When the Mo(CO)₃ + PF₃ dissociation channel of the isolated Mo(CO)₃(PF₃) molecule is calculated with B2GP-PLYP-D3(BJ)//ωB97X-D3(BJ) (remark: not checked against measurements), the 0 K bond dissociation energy is 1.56 eV.
We ran r2SCAN + SOC + Boltzmann transport with a constant mean free path on LiCa₂Ge₃ (space group Pnnm) (r2SCAN-relaxed structure, c < a < b) (remark: not checked against measurements) and found that its three-axis-averaged transverse orbital Δρ/ρ(0) at Bℓ = 100 T nm (ℓ the mean free path) is 3.6 %, its three-axis-averaged transverse orbital Δρ/ρ(0) at Bℓ = 1000 T nm (ℓ the mean free path) is 110 %, its longitudinal orbital magnetoresistance Δρ/ρ at Bℓ = 100 T nm, averaged over three axes is 0.50 % and its longitudinal orbital magnetoresistance Δρ/ρ at Bℓ = 1000 T nm, averaged over three axes is 6.7 %.